Calculated properties

compound & system & theory & remark & C_Q(¹¹⁵In) [MHz] \\
\hline
a-InGaZnO4 (cooling rate 3 K/ps) & In atom (bonded to 4 O and 1 H; to 5 O without the defect; 2.27 Å from the defect) at an O vacancy holding two H (charge +2; as one H on metal and a hydroxyl; the missing O was bonded to 2 In, 1 Ga and 1 Zn; nearest metals Ga at 1.9 Å, Zn at 2.1 Å, In at 2.3 Å, In at 2.5 Å and Zn at 3.3 Å) & HSE06 on r2SCAN geometries & such values missed their lab check, which had only other elements; a learned potential made the glass & 337 \\